First-principles data

hydroxylated α-Al2O3(0001) termination with 15.3 μ-OH/nm², surface Al atom (bonded to 5 O; 1.4 Å below the adsorbate-free surface's top heavy atom) beside the adsorbed product of the step O-H* + MoCl5 → O-MoCl4* + HCl, adsorbate coverage of 0.73 per nm²; r2SCAN ΔSCF on r2SCAN+rVV10 geometries (remark: its lab check passed, but had no case like this; the product may have lower forms); core-level Al 2p3/2 binding-energy shift (relative to the substrate's own line): 0.34 eV; initial-state part of the Al 2p3/2 shift (relative to the substrate's own line): 0.19 eV; final-state (screening) part of the Al 2p3/2 shift (relative to the substrate's own line): 0.15 eV